Calculated properties

amorphous In-Ga-Zn oxide (In:Ga:Zn = 3:1:1), O atom (bonded to 2 In and 1 Ga at 1.86 to 2.19 Å), defect-free, quenched sample 6 / LAK on r2SCAN geometries (remark: such values missed their lab check; a learned potential made the glass) / ¹⁷O quadrupolar coupling constant C_Q 4.71 MHz